4H-SiC, Zr(Si) center, 4H structure, k site of the Si sublattice, charge state 0, n_def = 1e20 cm⁻³, isotropic average by r²SCAN + T-matrix and Boltzmann transport (remark: this method missed its lab check) → 300 K lattice thermal conductivity with phonon MFPs boundary-limited to 20 nm 25.5 W m⁻¹ K⁻¹, 300 K lattice thermal conductivity with phonon MFPs boundary-limited to 100 nm 53.2 W m⁻¹ K⁻¹, 300 K lattice thermal conductivity with phonon MFPs boundary-limited to 1000 nm 85.2 W m⁻¹ K⁻¹